At the HSE06 on r²SCAN geometries level, a Ga atom (bonded to 4 O; 2.77 Å from the defect) at an O vacancy (charge +2; the missing O was bonded to 1 In and 2 Ga; nearest metals In at 2.2 Å, Ga at 2.7 Å, Ga at 2.8 Å, In at 3.3 Å and Ga at 3.5 Å) in amorphous In-Ga-Zn-O (In:Ga:Zn = 1:4:1) (remark: such values missed their lab check; a learned potential made the glass) shows a quadrupole coupling C_Q of ⁷¹Ga of 44.4 MHz. At the r2SCAN level, interstitial H at the Σ5 (210)[001] symmetric tilt grain boundary in L12 Al3Sc (0.89 solute atoms per nm²) (remark: not checked against measurements) shows a segregation energy from the same sort of site in bulk Al3Sc (negative if bound) (most stable site) of -0.47 eV. At the harmonic transition-state theory on optB88-vdW//rev-vdW-DF2 level, the reaction Ti(NH2)CpCl3* → Ti(HCl)Cp(NH)Cl2* on N/Ti-terminated TiN(100) (remark: the same calculation in rev-vdW-DF2 missed its lab check on barriers; no saddle, and the path may rise further; a reactant or product has no intact minimum) shows a log10 of the forward rate constant in s⁻¹ (200 °C) of -10.1, a log10 of the forward rate constant in s⁻¹ (300 °C) of -5.9 and a log10 of the forward rate constant in s⁻¹ (400 °C) of -2.9. At the r2SCAN level, an added Cu atom in a-HfSiO₄ (mean over cells' lowest sites) (remark: not checked against measurements; a learned potential made the glass) shows a transition level above valence band (+2/+1) of 1.21 eV. At the B2GP-PLYP-D3(BJ)//ωB97X-D3(BJ) level, the unimolecular gas-phase decomposition of ZrCl₂(NH₂)₂ to ZrCl₂(NH₂) + NH₂ (remark: not checked against measurements) shows a bond dissociation energy at 0 K of 4.25 eV. At the r2SCAN level, C at 3.5 atoms per nm² sandwiched between hcp Ru(0001) leads (listed from the bottom up, close-packed rows parallel) (remark: an idealized interface) shows a net Bader charge per area of the C of -3.1 e/nm². At the ωB97M-V//ωB97X-D3(BJ) level, the gas-phase dissociative ionization e⁻ + InMe(Me-amd) → InMe⁺ + Me-amd + 2 e⁻ (Me-amd: N,N'-dimethylacetamidinato) (remark: not checked against measurements) shows a thermochemical threshold energy at 0 K of 9.34 eV. According to HSE06 on r²SCAN geometries, an O atom (bonded to 3 In; 3.80 Å from the defect) at an O vacancy holding two H (charge +2; as one H on metal and a hydroxyl; the missing O was bonded to 1 In, 1 Ga and 1 Zn; nearest metals Zn at 1.9 Å, In at 2.1 Å, Ga at 2.7 Å, Zn at 3.4 Å and Zn at 3.4 Å) in amorphous InGaZnO4 of low density (5.53 g/cm³) (remark: such values missed their lab check; a learned potential made the glass) has a quadrupole coupling C_Q of ¹⁷O of 4.75 MHz. According to ωB97M-V//r²SCAN+rVV10, the reaction O-H* + PCl3 → O-PCl2* + HCl on amorphous SiO₂ with 4.1 OH/nm² (1.45 nm² cell) (remark: not checked against measurements; one patch of a glass that a learned potential made; the slab has a lower form) has a reaction energy (from the separated reactants to the adsorbed products) of -0.52 eV, a reaction energy (from the separated reactants to the separated products) of -0.20 eV and a desorption energy of the gaseous product of 0.32 eV. According to r²SCAN+rVV10, MoOCl4 adsorbed on bare WC(0001), ending in W (0.88 nm² cell) has a shortest distance from the molecule's Cl to the surface's W of 2.51 Å, an elongation of the molecule's most stretched Mo-Cl bond on adsorption of 12 % and a net Bader charge of the adsorbed molecule of -1.62 e. At the ωB97M-V/C-PCM//B3LYP-D4 level, the reaction in which aqueous acid, as H₃O⁺, hydrolyzes the Ta–N bond of a TaO(OH)₂-NHTaO(OH)₂ cluster mimicking an oxidized tantalum nitride surface (3 further explicit waters, etchant at 1 mol/L, hydrolysis) (remark: this method missed its lab check; includes the metal's uptake of water; the metal may hold too few waters; forms with a further bridge, which can be much lower, were left out) shows a Gibbs energy of the reactant complex relative to the separated reactants (25 °C) of -125.4 kJ/mol, a Gibbs energy of the transition state relative to the separated reactants (Ta-N breaks, 25 °C) of -75.4 kJ/mol and a Gibbs energy of the product complex relative to the separated reactants (25 °C) of -131.8 kJ/mol. According to scalar-relativistic CCSD(T), an isolated pair of neutral Li and Si atoms (lowest electronic state found, relative to the separate atoms) (remark: not checked against measurements) has an interaction energy (2 Å apart) of -1.357 eV. According to PBEsol on rescaled r²SCAN geometries, boron at an interstitial site (Bᵢ) in Al (Fm3̄m) (most stable site, B next to 6 Al, B taken from B2H6 with release of H2) (remark: the same calculation in r2SCAN missed its lab check on heats of solution) has a solution energy (without zero-point energy) of 1.56 eV and a solution energy (with zero-point energy from r2SCAN) of 1.24 eV. According to HSE06 (relaxed in HSE06), an O vacancy holding two H in amorphous In-Ga oxide (In:Ga = 3:1) (mean over sites) (remark: a learned potential made the glass; not checked against measurements; the RPA puts such levels lower in energy) has a transition level below conduction band (+2/0) of -0.95 eV and a transition level below conduction band (+2/0, after any downhill hop at each charge) of -0.83 eV. According to B3LYP-D4/C-PCM, the second intermediate in the aqueous oxidation of the Si-Sb bond of SiH2(OH)-SbH2 (a cluster model of antimony-doped silicon) by H2O2 (3 further explicit waters, etchant at 1 mol/L, multistep oxidation; at this point: with the bond broken and a new group on the center) has a Si-Sb distance (bond to the leaving group) of 4.909 Å. At the PBEsol + defect scattering theory level, hydrogen displaced off-center from the silicon lattice site in TiSi₂ (Cmcm) (the 4c Si site whose nearest neighbor is Si at 2.51 Å) (remark: not checked against measurements) shows a residual resistivity in the dilute limit (averaged over directions) of 29.8 μΩ cm per at.%.